Simulation summary

Task: estimate the harmonic transition-state theory on optB88-vdW//rev-vdW-DF2 result for the bond-breaking step that turns adsorbed CH3C(CH3)N into adsorbed CH3C(CH2)N plus hydrogen adatom on Ni/Si-terminated NiSi(111) (remark: the same calculation in rev-vdW-DF2 missed its lab check on barriers).
Answer: log10 k_fwd (s⁻¹) at 200 °C 4.9, log10 k_fwd (s⁻¹) at 300 °C 6.5, log10 k_fwd (s⁻¹) at 400 °C 7.5 and log10(k_rev/s⁻¹) at 300 °C, per site at unit coverages 1.7